Relaxed structures from a DFT study of these cases:
- interstitial Br in IrSi (Pnma)
- a neutral Ir vacancy in IrSi (Pnma)
- Br trapped at a vacancy of Ir in IrSi (Pnma)
- a neutral Si vacancy in IrSi (Pnma)
- Br trapped at a vacancy of Si in IrSi (Pnma)
- Br migration by the interstitial mechanism in IrSi (Pnma); at rest Br takes a site of Si and pushes that atom out

They can include metastable forms, forms that only their symmetry keeps from distorting, and reference structures, such as a clean host or a free molecule. Many lattices were held, and may come from another functional. Learned potentials proposed many of the starting structures, and made any amorphous part.

A supercell (1 Br, 48 Ir and 48 Si atoms), relaxed in r2SCAN:
97
Lattice="0 9.7849 6.2728 0 -9.7849 6.2728 11.097 0 6.2728" pbc="T T T"
Ir 0.047 0.855 1.281
Si 1.051 0.851 3.494
Si 1.029 -2.421 3.555
Si 1.018 4.085 3.607
Ir 2.763 -4.119 4.426
Ir 2.758 -0.768 4.432
Ir 2.741 2.469 4.42
Ir 5.494 2.463 4.943
Ir 0.012 -4.076 4.977
Ir 5.491 -0.486 5.024
Ir 0.007 2.403 5.027
Ir 0.002 5.802 4.99
Si 3.754 -2.456 5.805
Si 3.687 -5.759 5.904
Si 9.363 0.845 5.926
Si 3.701 0.888 5.909
Si 3.741 4.098 5.869
Si 1.796 -0.78 6.644
Si 7.282 2.429 6.588
Si 1.791 -7.38 6.681
Si 1.76 -4.066 6.709
Si 1.787 2.47 6.706
Si 1.77 5.755 6.676
Si 7.327 -4.173 6.834
Si 7.284 -0.705 6.779
Ir 5.586 -2.451 7.394
Ir 5.533 -5.822 7.534
Ir 5.534 0.919 7.53
Ir 5.549 3.961 7.506
Ir 0.024 -5.872 7.611
Ir 0.092 -2.235 7.615
Ir 0.049 0.788 7.566
Ir 0.028 4.039 7.558
Ir 2.807 -9.036 8.122
Ir 2.757 -5.736 8.132
Ir 2.847 -2.394 8.1
Ir 8.307 -2.376 8.143
Ir 2.787 0.815 8.135
Ir 8.348 0.9 8.126
Ir 2.783 4.13 8.127
Ir 2.8 7.378 8.133
Ir 8.362 3.776 8.201
Si 4.526 -4.086 8.89
Si 10.072 -4.1 8.924
Si 4.576 -0.806 8.926
Si 4.574 5.729 8.95
Si 4.486 -7.359 9.006
Si 10.105 -0.765 8.973
Si 4.463 2.453 9.033
Si 10.123 2.383 9.105
Si 4.548 8.989 9.073
Si 6.54 -8.889 9.718
Si 6.538 -5.772 9.728
Si 6.493 0.891 9.712
Si 6.561 3.969 9.73
Si 1.055 -2.406 9.787
Si 6.6 -2.449 9.841
Si 1.017 0.784 9.81
Si 1.001 4.066 9.818
Ir 8.355 -4.288 10.571
Ir 8.283 -0.545 10.626
Ir 8.297 -7.396 10.655
Ir 2.78 -4.061 10.678
Ir 2.764 -0.807 10.67
Ir 2.725 2.415 10.695
Ir 8.301 2.402 10.714
Ir 8.295 5.509 10.815
Ir 8.263 9.153 10.759
Ir 5.533 -4.165 11.135
Ir 5.525 -0.709 11.144
Ir 11.093 -0.692 11.229
Ir 5.485 2.417 11.242
Ir 5.494 5.366 11.248
Si 6.58 7.324 11.185
Ir 11.091 -7.389 11.269
Si 9.386 -2.316 11.556
Si 9.382 -5.911 12.137
Si 3.788 -2.422 12.098
Si 3.75 0.798 12.139
Si 9.296 7.343 12.122
Si 9.379 0.851 12.205
Si 9.37 3.989 12.194
Si 7.274 -0.652 12.819
Si 1.764 -0.836 12.913
Si 7.293 2.418 12.891
Si 6.952 -4.098 12.961
Ir 9.223 -3.841 13.212
Ir 5.578 -2.202 13.668
Ir 5.558 0.819 13.79
Ir 11.08 7.368 13.854
Ir 8.365 0.846 14.388
Ir 8.344 3.918 14.392
Br 7.582 -2.428 15.152
Si 10.22 -4.154 15.336
Si 10.086 -0.724 15.325
Si 10.14 2.418 15.296
Ir 11.064 -0.834 17.548

A supercell (1 Br, 48 Ir and 48 Si atoms), relaxed in r2SCAN:
97
Lattice="0 9.7849 6.2728 0 -9.7849 6.2728 11.097 0 6.2728" pbc="T T T"
Ir 0.037 0.872 1.301
Si 1.023 0.838 3.524
Si 0.974 -2.443 3.614
Si 1.064 4.066 3.577
Ir 2.84 -4.101 4.396
Ir 2.747 2.432 4.418
Ir 2.74 -0.795 4.455
Ir 5.508 2.398 4.922
Ir 0.017 -7.327 5.004
Ir 0.037 -4.222 4.995
Ir 5.504 -0.565 5.027
Ir 0.002 2.433 5.017
Ir 0.053 5.648 5.067
Si 3.816 -2.455 5.82
Si 3.779 -5.709 5.885
Si 3.695 0.834 5.91
Si 9.394 0.868 5.931
Si 3.751 4.063 5.851
Si 7.307 2.348 6.555
Si 1.788 -7.314 6.673
Si 1.777 -4.095 6.661
Si 1.758 -0.825 6.707
Si 7.299 -0.75 6.714
Si 1.783 2.445 6.661
Si 1.797 5.739 6.735
Si 7.318 -4.125 6.804
Ir 5.569 3.832 7.417
Ir 5.562 -5.837 7.545
Ir 5.492 -2.367 7.531
Ir 5.543 0.899 7.512
Ir 0.036 -5.75 7.586
Ir 0.029 0.86 7.577
Ir 0.049 4.009 7.566
Ir 2.775 -8.945 8.134
Ir 2.794 -5.7 8.132
Ir 2.706 -2.479 8.102
Ir 8.239 -2.396 8.127
Ir 2.77 0.828 8.136
Ir 8.363 0.879 8.122
Ir 8.369 3.81 8.112
Ir 2.822 4.037 8.12
Ir 2.662 7.46 8.137
Ir 6.706 5.949 8.727
Si 4.362 5.844 8.751
Si 4.558 -4.076 8.919
Si 10.097 -4.122 8.935
Si 4.493 -7.351 9.02
Si 4.502 -0.774 8.958
Si 10.093 -0.76 8.996
Si 4.488 2.433 9.037
Si 10.15 2.43 9.077
Si 4.482 9.032 9.054
Si 6.552 -8.939 9.712
Si 6.532 -5.794 9.744
Si 6.541 0.861 9.697
Si 1.019 0.843 9.813
Si 6.592 3.855 9.795
Si 1.048 4.049 9.764
Si 0.994 -2.457 9.888
Si 6.521 -2.415 9.871
Si 6.689 7.427 10.493
Ir 8.345 -4.283 10.638
Ir 8.329 -7.388 10.676
Ir 2.814 -4.074 10.709
Ir 2.727 -0.758 10.658
Ir 8.305 -0.645 10.659
Ir 8.317 2.402 10.695
Ir 2.755 2.475 10.701
Ir 8.309 9.17 10.7
Ir 8.405 5.576 10.789
Ir 5.495 -0.633 11.144
Ir 5.549 -4.184 11.176
Ir 11.085 -0.685 11.309
Ir 5.501 2.388 11.254
Ir 5.652 5.489 11.358
Si 9.526 -2.466 11.531
Si 3.721 -2.386 12.076
Si 3.715 0.833 12.15
Si 9.316 7.365 12.097
Si 9.393 -5.791 12.164
Si 9.351 0.839 12.208
Si 9.367 3.996 12.21
Si 7.263 -4.47 12.759
Si 7.226 -0.615 12.838
Si 1.74 -0.77 12.92
Si 7.307 2.441 12.895
Ir 5.404 -2 13.598
Ir 5.529 0.865 13.782
Br 8.533 -2.418 13.899
Ir 11.01 7.378 13.874
Ir 10.985 -2.515 13.952
Ir 8.346 0.907 14.401
Ir 8.355 3.961 14.413
Si 10.164 -0.697 15.344
Si 10.133 2.445 15.321
Si 10.185 -4.235 15.415
Ir 11.072 -0.749 17.572

A supercell (1 Br, 48 Ir and 48 Si atoms), relaxed in r2SCAN:
97
Lattice="0 9.7849 6.2728 0 -9.7849 6.2728 11.097 0 6.2728" pbc="T T T"
Ir 0.037 0.944 1.268
Si 1.106 0.941 3.416
Si 1.037 4.058 3.53
Si 1.023 -2.409 3.555
Ir 2.74 -4.027 4.438
Ir 2.814 -0.798 4.397
Ir 2.772 2.47 4.424
Ir 0.031 -0.446 4.906
Ir 5.595 -0.864 4.951
Ir 5.518 2.532 4.996
Si 3.828 0.821 5.844
Si 3.758 -5.701 5.852
Si 3.759 -2.415 5.862
Si 9.3 0.86 5.873
Si 3.764 4.095 5.884
Si 1.809 -7.335 6.62
Si 1.817 -0.708 6.645
Si 1.793 2.429 6.645
Si 7.279 2.454 6.622
Si 1.817 -4.127 6.714
Si 7.359 -0.821 6.728
Si 1.768 5.68 6.719
Ir 5.548 -5.714 7.539
Ir 5.527 -2.462 7.523
Ir 0.059 -5.746 7.579
Ir 5.559 0.831 7.555
Ir 0.04 0.85 7.574
Ir 0.037 3.997 7.572
Ir 5.555 4.043 7.558
Ir 0.001 -2.448 7.995
Ir 2.842 -8.904 8.095
Ir 2.805 -5.773 8.129
Ir 8.321 -2.555 8.14
Ir 2.72 -2.382 8.081
Ir 2.815 0.857 8.127
Ir 8.329 0.96 8.067
Ir 2.819 4.017 8.12
Ir 2.741 7.335 8.109
Ir 8.365 4.007 8.16
Si 10.084 -0.737 8.886
Si 4.58 8.979 8.936
Si 4.469 -4.079 8.966
Si 10.092 -4.144 8.986
Si 4.54 -0.818 8.982
Si 4.556 2.429 9.028
Si 4.533 -7.279 9.066
Si 10.096 2.447 9.054
Si 4.503 5.659 9.062
Si 6.507 -2.526 9.677
Si 1.097 3.975 9.73
Si 6.509 -5.707 9.752
Si 1.056 0.832 9.797
Si 6.488 0.831 9.824
Si 6.538 4.081 9.797
Si 6.564 7.28 9.819
Si 6.539 -8.932 9.878
Si 0.983 -2.436 10.109
Ir 8.343 -0.456 10.495
Ir 8.212 -4.29 10.641
Ir 8.289 -7.294 10.692
Ir 2.739 -4.092 10.682
Ir 2.842 -0.811 10.714
Ir 2.778 2.418 10.679
Ir 8.294 2.477 10.698
Ir 8.307 5.631 10.7
Ir 8.35 8.972 10.724
Ir 11.072 -4.423 11.205
Ir 5.49 -4.082 11.242
Ir 5.527 2.501 11.245
Ir 11.086 -7.306 11.268
Ir 5.658 -1.001 11.306
Ir 11.085 2.42 11.272
Ir 5.52 5.685 11.273
Ir 0.032 -0.616 11.357
Ir 11.084 5.521 11.364
Si 7.805 -2.267 11.81
Br 10.201 -2.416 12.1
Si 3.837 0.818 12.129
Si 9.385 7.313 12.104
Si 9.338 -5.771 12.214
Si 3.74 -2.469 12.158
Si 9.309 0.865 12.219
Si 9.328 4.039 12.189
Si 7.305 2.497 12.899
Si 7.309 5.678 12.924
Si 7.266 -4.284 12.978
Si 1.787 -0.78 12.997
Si 7.055 -0.737 13.44
Ir 5.568 1.021 13.818
Ir 5.488 -2.597 13.854
Ir 11.068 7.308 13.869
Ir 8.225 -2.58 14.368
Ir 8.338 4.055 14.382
Ir 8.34 0.966 14.454
Si 10.11 2.456 15.33
Si 10.104 -4.179 15.38
Si 10.075 -0.713 15.363

A supercell (1 Br, 48 Ir and 48 Si atoms), relaxed in r2SCAN:
97
Lattice="0 9.7849 6.2728 0 -9.7849 6.2728 11.097 0 6.2728" pbc="T T T"
Si 0.999 -2.516 3.46
Si 1.038 0.765 3.498
Si 0.949 4.034 3.582
Ir 2.848 -1.074 4.273
Ir 2.756 -4.111 4.415
Ir 2.845 2.413 4.58
Ir 0.007 -0.88 4.908
Ir 5.6 -1.148 4.955
Ir 0.017 2.3 4.964
Ir 5.602 2.581 4.998
Si 4.256 0.632 5.198
Si 3.744 4.369 5.733
Si 9.347 0.795 5.808
Si 3.859 -2.628 5.897
Si 3.805 -5.689 5.958
Si 7.335 -0.86 6.614
Si 1.715 5.742 6.588
Si 1.718 -7.303 6.672
Si 1.737 -4.162 6.685
Br 1.854 -0.734 6.718
Si 7.395 2.417 6.685
Si 3.912 2.332 6.821
Si 1.528 2.5 6.762
Ir 5.483 0.712 7.52
Ir 11.072 0.791 7.533
Ir 0.001 7.321 7.549
Ir 5.563 -5.657 7.577
Ir 5.553 -2.444 7.583
Ir 5.506 4.035 7.598
Ir 2.76 -8.832 8.147
Ir 8.323 -2.429 8.113
Ir 8.276 0.725 8.097
Ir 8.294 4.088 8.11
Ir 2.755 4.156 8.056
Ir 2.786 7.219 8.08
Ir 2.76 -5.761 8.214
Ir 2.79 -2.587 8.15
Ir 2.776 1.022 8.396
Si 4.545 8.895 8.879
Si 4.564 -7.281 9.014
Si 4.548 -4.063 9.014
Si 10.059 -4.033 9.025
Si 4.474 -0.842 9.023
Si 10.08 -0.832 8.985
Si 10.069 2.398 8.983
Si 4.562 5.674 9.025
Si 4.633 2.424 9.183
Si 6.595 7.204 9.694
Si 6.605 -5.63 9.776
Si 0.963 -2.418 9.793
Si 6.553 -2.406 9.794
Si 6.578 0.775 9.836
Si 6.618 4.027 9.841
Si 0.97 4.136 9.772
Si 6.567 -9.03 9.88
Si 0.948 0.848 9.965
Ir 2.728 -3.909 10.627
Ir 8.322 -7.321 10.684
Ir 8.311 -4.003 10.687
Ir 2.76 -0.848 10.697
Ir 8.33 -0.838 10.702
Ir 8.355 2.368 10.695
Ir 8.321 5.713 10.663
Ir 8.342 8.921 10.671
Ir 2.781 2.615 10.755
Ir 11.085 -7.215 11.249
Ir 11.072 5.736 11.226
Ir 5.554 -4.049 11.259
Ir 11.075 -4.024 11.27
Ir 0.008 -0.872 11.288
Ir 5.54 -0.822 11.282
Ir 5.595 2.428 11.327
Ir 5.566 5.649 11.264
Si 9.297 -5.673 12.129
Si 3.757 0.846 12.13
Si 9.316 4.065 12.098
Si 9.326 7.328 12.142
Si 3.786 -2.41 12.159
Si 9.327 -2.438 12.175
Si 9.314 0.769 12.193
Si 7.342 -4.074 12.93
Si 7.342 5.728 12.916
Si 1.798 -0.797 13.01
Si 7.276 -0.828 12.96
Si 7.365 2.432 13.017
Ir 11.065 -5.74 13.834
Ir 5.56 -2.541 13.794
Ir 11.067 4.182 13.788
Ir 11.082 -2.583 13.875
Ir 5.509 0.85 13.899
Ir 11.041 0.913 13.936
Ir 8.337 -2.442 14.371
Ir 8.293 0.737 14.41
Ir 8.331 4.156 14.39
Si 10.082 -4.129 15.287
Si 10.124 -0.842 15.272
Si 10.048 2.528 15.276

A supercell (1 Br, 48 Ir and 48 Si atoms), relaxed in r2SCAN:
97
Lattice="0 9.7849 6.2728 0 -9.7849 6.2728 11.097 0 6.2728" pbc="T T T"
Ir 0.051 0.718 1.364
Ir 2.775 0.412 1.996
Si 0.943 -2.521 3.553
Si 1.033 0.696 3.698
Si 0.922 4.199 3.667
Ir 2.749 2.525 4.255
Ir 2.767 -4.042 4.423
Ir 2.773 -0.968 4.473
Ir 0.018 -4.276 4.983
Ir 5.558 -0.882 4.999
Ir 0.024 2.423 4.988
Ir 5.496 2.47 4.996
Si 3.767 0.812 5.78
Si 3.796 4.121 5.821
Si 1.607 -6.01 5.903
Si 3.845 -2.462 5.937
Si 9.349 0.833 5.949
Si 1.7 -3.735 6.647
Si 1.719 5.736 6.602
Si 1.789 -0.788 6.662
Si 7.328 -0.788 6.68
Si 7.255 2.422 6.694
Si 1.796 2.468 6.662
Si 1.672 8.808 6.661
Ir 0.014 0.815 7.543
Ir 5.544 0.751 7.521
Ir 5.56 4.197 7.549
Ir 5.56 -5.691 7.58
Ir 5.593 -2.421 7.587
Ir 2.771 -5.42 7.993
Ir 2.774 4.219 8.024
Ir 8.346 -2.385 8.143
Ir 2.8 0.806 8.1
Ir 8.323 0.824 8.148
Ir 8.336 4.015 8.125
Ir 2.795 7.276 8.13
Si 1.654 -7.386 8.179
Ir 2.815 -2.391 8.154
Si 10.022 -4.127 8.938
Si 4.596 2.48 8.856
Si 4.6 -7.339 8.979
Si 4.618 -4.041 9.035
Si 4.567 -0.81 9.009
Si 10.065 2.391 9.045
Si 4.582 5.748 9.039
Si 10.092 -0.849 9.064
Si 4.589 8.835 9.098
Si 0.953 4.062 9.615
Si 6.522 -8.993 9.848
Si 6.578 -5.718 9.83
Si 6.61 -2.475 9.809
Si 0.98 -2.371 9.776
Si 1.094 0.828 9.779
Si 6.503 0.807 9.834
Si 6.612 4.158 9.787
Si 6.62 7.361 9.793
Ir 2.746 2.679 10.451
Ir 2.742 -0.967 10.639
Ir 8.282 -7.434 10.703
Ir 8.367 -4.091 10.704
Ir 2.774 -4.038 10.657
Ir 8.317 -0.771 10.694
Ir 8.326 2.386 10.702
Ir 8.336 5.785 10.676
Ir 8.323 9.049 10.718
Ir 11.07 -7.383 11.196
Ir 5.556 -0.957 11.211
Ir 5.572 2.599 11.163
Ir 5.591 -4.074 11.264
Ir 11.084 -0.89 11.283
Ir 5.591 5.78 11.287
Ir 11.069 5.887 11.256
Si 9.245 -5.776 12.147
Si 9.301 -2.429 12.125
Br 3.68 0.91 12.125
Si 9.293 4.073 12.078
Si 3.98 4.177 12.09
Si 3.812 -2.501 12.169
Si 9.34 0.814 12.159
Si 9.298 7.404 12.164
Si 7.316 -0.798 12.892
Si 7.282 2.415 12.915
Si 7.385 -4.055 12.986
Si 7.38 5.721 12.986
Ir 11.06 4.03 13.748
Ir 5.594 -2.442 13.818
Ir 11.087 -2.32 13.806
Ir 11.071 -5.714 13.927
Ir 5.529 0.706 13.924
Ir 11.08 7.323 13.85
Ir 8.351 -2.328 14.396
Ir 8.297 0.803 14.386
Ir 8.304 3.99 14.395
Si 10.062 -3.983 15.249
Si 10.04 2.412 15.248
Si 10.078 -0.727 15.317
Ir 11.092 -0.719 17.541

A supercell (1 Br, 48 Ir and 48 Si atoms), relaxed in r2SCAN:
97
Lattice="0 9.7849 6.2728 0 -9.7849 6.2728 11.097 0 6.2728" pbc="T T T"
Si 1.011 -2.517 3.525
Si 1.016 0.881 3.532
Si 0.992 4.083 3.504
Ir 2.876 -0.839 4.312
Ir 2.756 -4.091 4.427
Ir 2.757 2.467 4.428
Ir 0.102 -0.821 4.889
Ir 5.61 -0.845 4.916
Ir 5.558 2.532 5.003
Si 3.96 0.865 5.722
Si 3.936 -2.511 5.764
Si 3.793 -5.685 5.912
Si 9.352 0.799 5.895
Si 3.79 4.06 5.913
Si 1.766 -4.124 6.643
Si 7.3 -0.816 6.645
Si 1.771 2.494 6.641
Si 1.756 -7.287 6.664
Si 7.332 2.398 6.725
Si 1.754 5.657 6.662
Br 1.894 -0.806 6.763
Ir 5.531 -2.417 7.548
Ir 5.526 0.788 7.535
Ir 0.006 -5.685 7.565
Ir 5.552 -5.694 7.55
Ir 11.089 0.828 7.586
Ir 0.006 4.052 7.565
Ir 5.551 4.066 7.555
Ir 2.771 -8.835 8.11
Ir 2.786 -5.686 8.139
Ir 2.785 4.057 8.139
Ir 8.322 4.112 8.095
Ir 2.772 7.203 8.104
Ir 2.794 -2.676 8.239
Ir 8.311 -2.341 8.184
Ir 8.307 0.713 8.181
Ir 2.79 1.053 8.247
Si 4.554 8.964 8.877
Si 4.534 -7.286 9.039
Si 4.579 -4.082 9.023
Si 10.072 -4.089 8.971
Si 4.511 -0.812 9
Si 10.106 -0.814 9.019
Si 4.58 2.452 9.023
Si 10.073 2.457 8.974
Si 4.533 5.658 9.038
Si 6.529 -5.734 9.741
Si 6.528 4.108 9.749
Si 6.537 -8.938 9.803
Si 6.574 -2.445 9.844
Si 6.572 0.817 9.841
Si 0.991 4.073 9.778
Si 6.55 7.296 9.776
Si 1.062 -2.491 9.921
Si 1.065 0.863 9.925
Ir 8.293 -4.318 10.588
Ir 8.291 2.682 10.59
Ir 8.31 -7.38 10.708
Ir 2.772 -4.187 10.723
Ir 2.82 -0.818 10.693
Ir 2.773 2.565 10.726
Ir 8.313 5.75 10.706
Ir 8.384 8.965 10.666
Ir 8.451 -0.809 10.875
Ir 5.546 -4.118 11.229
Ir 5.587 -0.814 11.25
Ir 5.546 2.488 11.23
Ir 11.091 -7.283 11.289
Ir 11.081 -4.142 11.276
Ir 0.082 -0.815 11.342
Ir 11.083 2.514 11.276
Ir 5.56 5.649 11.275
Ir 11.091 5.654 11.288
Si 9.256 -2.774 11.975
Si 9.261 1.149 11.987
Si 3.76 -2.498 12.112
Si 3.76 0.867 12.112
Si 9.319 -5.782 12.182
Si 9.319 4.151 12.181
Si 9.353 7.354 12.17
Si 7.283 -4.147 12.885
Si 7.279 2.511 12.89
Si 1.846 -0.814 13.044
Si 7.335 5.758 12.998
Si 7.066 -0.814 13.094
Si 9.572 -0.815 13.147
Ir 5.524 -2.58 13.806
Ir 5.519 0.944 13.817
Ir 11.049 -2.607 13.914
Ir 11.047 0.979 13.914
Ir 11.09 7.327 13.857
Ir 8.305 -2.528 14.313
Ir 8.299 0.894 14.323
Ir 8.322 4.041 14.365
Si 10.062 -4.147 15.349
Si 10.276 -0.813 15.445
Si 10.06 2.516 15.351

A supercell (1 Br, 47 Ir and 48 Si atoms), relaxed in r2SCAN:
96
Lattice="0 9.7849 6.2728 0 -9.7849 6.2728 11.097 0 6.2728" pbc="T T T"
Si 1.047 -2.522 3.543
Si 1.047 4.153 3.543
Si 1.289 0.815 3.854
Ir 2.785 -4.108 4.433
Ir 2.798 -0.979 4.426
Ir 2.798 2.61 4.426
Ir 0.003 -4.14 4.989
Ir 0.025 -0.884 4.989
Ir 5.545 -0.888 4.978
Ir 0.025 2.515 4.989
Ir 5.546 2.519 4.979
Ir 0.003 5.771 4.989
Si 3.766 0.815 5.788
Si 3.79 -5.741 5.879
Si 3.81 -2.508 5.921
Si 3.81 4.138 5.921
Si 7.294 -0.883 6.648
Si 7.295 2.513 6.649
Si 1.784 -7.302 6.693
Si 1.796 -4.078 6.653
Si 1.797 -0.845 6.688
Si 1.797 2.476 6.688
Si 1.796 5.708 6.654
Ir 5.565 -5.705 7.543
Ir 5.485 0.815 7.538
Ir 0.036 -5.589 7.557
Ir 0.027 -2.457 7.558
Ir 5.573 -2.468 7.563
Ir 0.027 4.087 7.558
Ir 5.573 4.099 7.563
Ir 0.036 7.221 7.557
Ir 8.212 0.814 7.943
Br 10.665 0.816 7.942
Ir 2.806 -5.674 8.129
Ir 2.804 -2.486 8.138
Ir 8.337 -2.498 8.139
Ir 2.731 0.815 8.09
Ir 2.804 4.116 8.138
Ir 8.337 4.13 8.139
Ir 2.806 7.305 8.129
Ir 2.733 -8.97 8.158
Si 4.556 -7.329 9.007
Si 4.554 -4.079 9.016
Si 10.089 -4.144 9.048
Si 4.528 -0.808 8.992
Si 4.528 2.438 8.991
Si 4.554 5.71 9.016
Si 4.556 8.96 9.008
Si 10.084 -1.145 9.143
Si 10.084 2.776 9.143
Si 6.533 -5.664 9.766
Si 1.04 -2.426 9.799
Si 6.543 -2.427 9.811
Si 0.976 0.815 9.828
Si 6.54 0.815 9.765
Si 1.04 4.056 9.799
Si 6.543 4.058 9.811
Si 6.533 7.294 9.766
Si 6.572 -8.97 9.876
Ir 8.299 -7.136 10.64
Ir 8.299 8.766 10.64
Ir 8.313 -4.082 10.7
Ir 2.785 -4.046 10.706
Ir 2.758 -0.798 10.694
Ir 8.316 -0.804 10.695
Ir 2.759 2.429 10.694
Ir 8.316 2.435 10.694
Ir 8.313 5.711 10.701
Ir 11.067 -7.302 11.286
Ir 5.543 -4.063 11.254
Ir 5.545 -0.789 11.257
Ir 5.545 2.42 11.257
Ir 5.543 5.693 11.254
Si 9.117 -8.97 11.835
Si 9.345 0.816 12.14
Si 9.351 -5.678 12.191
Si 9.324 -2.459 12.153
Si 3.79 -2.413 12.152
Si 3.772 0.815 12.177
Si 9.324 4.089 12.154
Si 9.351 7.309 12.191
Si 7.308 -4.064 12.915
Si 7.308 5.695 12.916
Si 1.783 -0.853 12.966
Si 7.316 -0.81 12.963
Si 7.316 2.44 12.963
Ir 5.565 -2.45 13.815
Ir 11.074 0.815 13.826
Ir 5.543 0.815 13.853
Ir 8.335 -2.49 14.371
Ir 8.308 0.815 14.434
Ir 8.335 4.12 14.371
Si 10.089 -4.01 15.321
Si 10.071 -0.817 15.258
Si 10.071 2.447 15.258
Ir 11.067 -0.853 17.558

A supercell (1 Br, 47 Ir and 48 Si atoms), relaxed in r2SCAN:
96
Lattice="0 9.7849 6.2728 0 -9.7849 6.2728 11.097 0 6.2728" pbc="T T T"
Br 0.266 0.815 1.796
Si 1.005 -2.521 3.481
Si 1.006 4.152 3.482
Si 1.23 0.815 4.133
Ir 2.779 -4.074 4.416
Ir 2.763 -0.99 4.397
Ir 2.763 2.62 4.396
Ir 5.528 -0.827 4.984
Ir 5.527 2.458 4.982
Si 3.75 0.815 5.787
Si 3.83 -5.679 5.863
Si 3.819 -2.489 5.918
Si 9.345 0.815 5.877
Si 3.817 4.118 5.918
Si 1.854 -7.18 6.623
Si 1.761 -4.051 6.621
Si 1.761 5.682 6.622
Si 1.774 -0.869 6.7
Si 7.306 -0.793 6.681
Si 7.303 2.423 6.676
Si 1.775 2.498 6.702
Ir 0.007 -5.59 7.538
Ir 5.529 0.815 7.534
Ir 0.006 7.221 7.538
Ir 5.57 -5.713 7.554
Ir -0.001 -2.461 7.573
Ir 5.571 -2.431 7.579
Ir 0 4.091 7.574
Ir 5.571 4.059 7.579
Ir 2.702 -8.972 8.047
Ir 2.806 -5.601 8.111
Ir 2.798 -2.508 8.122
Ir 8.315 -2.443 8.137
Ir 2.752 0.813 8.086
Ir 8.365 0.82 8.137
Ir 2.798 4.139 8.122
Ir 8.315 4.067 8.136
Ir 2.806 7.233 8.111
Si 4.526 -7.317 8.998
Si 4.585 -4.073 9.023
Si 10.045 -4.116 9.034
Si 4.54 -0.804 9
Si 4.539 2.433 9
Si 4.585 5.703 9.022
Si 4.527 8.947 9
Si 10.025 -0.979 9.055
Si 10.028 2.61 9.058
Si 6.525 -8.97 9.806
Si 6.555 -5.724 9.806
Si 1.016 -2.465 9.783
Si 6.543 -2.44 9.841
Si 1.013 0.814 9.841
Si 6.552 0.815 9.786
Si 1.017 4.095 9.784
Si 6.543 4.068 9.839
Si 6.555 7.353 9.807
Ir 8.308 -7.365 10.697
Ir 2.779 -4.081 10.69
Ir 8.299 -4.109 10.716
Ir 2.762 -0.893 10.656
Ir 8.3 -0.808 10.723
Ir 8.3 2.438 10.725
Ir 2.762 2.522 10.656
Ir 8.298 5.737 10.715
Ir 8.308 8.995 10.699
Ir 11.07 -4.105 11.249
Ir 11.07 5.736 11.249
Ir 11.092 -7.303 11.297
Ir 5.553 -4.106 11.274
Ir 11.086 -0.995 11.281
Ir 5.527 -0.781 11.262
Ir 5.527 2.411 11.263
Ir 11.087 2.625 11.282
Ir 5.553 5.733 11.273
Si 3.831 -2.476 12.136
Si 3.729 0.815 12.093
Si 9.364 0.815 12.132
Si 9.315 -5.738 12.16
Si 9.28 -2.472 12.168
Si 9.281 4.102 12.169
Si 9.313 7.367 12.16
Si 1.853 -0.975 12.894
Si 7.316 -4.08 12.965
Si 7.299 -0.802 12.95
Si 7.299 2.432 12.951
Si 7.315 5.708 12.963
Ir 5.57 -2.442 13.827
Ir 5.497 0.814 13.848
Ir 11.091 0.814 13.816
Ir 8.323 -2.429 14.41
Ir 8.306 0.815 14.395
Ir 8.323 4.06 14.41
Si 10.044 -4.039 15.306
Si 10.079 -0.798 15.283
Si 10.08 2.427 15.282
Ir 11.092 -0.853 17.569

A supercell (1 Br, 48 Ir and 47 Si atoms), relaxed in r2SCAN:
96
Lattice="0 9.7849 6.2728 0 -9.7849 6.2728 11.097 0 6.2728" pbc="T T T"
Ir 0.011 0.835 1.287
Si 1.015 -2.401 3.502
Si 1.017 0.748 3.503
Br 1.057 4.077 3.633
Ir 2.768 -4.012 4.402
Ir 2.772 -0.836 4.412
Ir 2.776 2.252 4.491
Ir 5.54 -0.826 4.998
Ir 5.546 2.469 4.986
Si 3.777 -5.709 5.802
Si 3.72 4.077 5.824
Si 3.81 -2.457 5.879
Si 3.816 0.746 5.915
Si 9.302 0.802 5.871
Si 1.756 -7.361 6.62
Si 1.756 -4.057 6.622
Si 1.789 -0.859 6.655
Si 7.293 -0.834 6.681
Si 1.759 2.397 6.743
Si 7.318 2.449 6.657
Si 1.76 5.756 6.744
Ir 0.016 4.076 7.516
Ir 5.532 4.077 7.542
Ir 5.554 -5.708 7.569
Ir 0.012 -2.468 7.561
Ir 5.561 -2.497 7.568
Ir 0.003 0.689 7.591
Ir 5.568 0.818 7.564
Ir 0.004 7.465 7.592
Ir 2.794 -5.711 8.013
Ir 2.796 -8.93 8.118
Ir 2.796 -2.487 8.118
Ir 8.322 -2.456 8.126
Ir 2.792 0.744 8.117
Ir 8.315 0.796 8.123
Ir 2.756 4.075 8.123
Ir 8.325 4.076 8.108
Ir 2.792 7.41 8.118
Si 4.541 -7.329 9.04
Si 4.54 -4.088 9.04
Si 10.116 -4.051 8.964
Si 4.568 -0.838 9.005
Si 10.047 -0.788 9.039
Si 4.528 2.449 8.991
Si 9.98 2.391 8.965
Si 4.528 5.705 8.991
Si 4.568 8.991 9.006
Si 6.552 -8.958 9.826
Si 6.587 -5.708 9.809
Si 6.552 -2.459 9.826
Si 1.016 -2.381 9.776
Si 1.014 0.769 9.774
Si 6.539 0.826 9.813
Si 0.982 4.076 9.839
Si 6.548 4.077 9.78
Si 6.539 7.327 9.812
Ir 8.332 -7.349 10.69
Ir 8.332 -4.067 10.69
Ir 2.772 -0.796 10.684
Ir 8.294 -0.797 10.706
Ir 2.768 2.38 10.675
Ir 8.319 2.461 10.702
Ir 8.32 5.694 10.701
Ir 8.294 8.948 10.706
Ir 2.776 -3.883 10.764
Ir 11.095 -7.441 11.218
Ir 11.095 -3.976 11.219
Ir 5.546 -4.1 11.259
Ir 5.54 -0.807 11.271
Ir 11.075 -0.818 11.27
Ir 5.546 2.469 11.252
Ir 5.546 5.685 11.252
Ir 11.046 2.201 11.375
Ir 11.047 5.951 11.377
Si 9.351 -5.708 12.098
Si 9.302 -2.435 12.145
Si 9.39 4.077 12.125
Si 3.816 -2.377 12.188
Si 3.811 0.825 12.152
Si 9.291 0.792 12.18
Si 9.292 7.361 12.181
Si 7.317 -4.081 12.93
Si 1.788 -0.772 12.928
Si 7.32 2.466 12.946
Si 7.319 5.687 12.946
Si 7.293 -0.798 12.953
Ir 11.067 -5.712 13.742
Ir 5.568 -2.449 13.837
Ir 5.561 0.865 13.841
Ir 8.315 -2.428 14.396
Ir 8.322 0.823 14.399
Ir 8.35 4.078 14.388
Si 9.98 -4.025 15.236
Si 10.116 2.419 15.237
Si 10.048 -0.845 15.312
Ir 11.075 -0.814 17.543
